Compound	Space group	Method	Conduction-band effective mass [mₑ]
Cs4HF3	Pm-3m, No. 221	r2SCAN+rVV10	0.64